{"compound": "Sn3PS4Cl3", "space_group": "#146", "method": "r2SCAN+rVV10", "magnitude of CQ(Cl) [MHz]": 26.3, "highest-frequency Cl NQR line [MHz]": 13.3}
{"compound": "Sn3Sb", "space_group": "#123", "method": "r2SCAN+rVV10", "imaginary part of the interband dielectric function at 3 eV": 3.9, "imaginary part of the interband dielectric function at 5 eV": 3.7}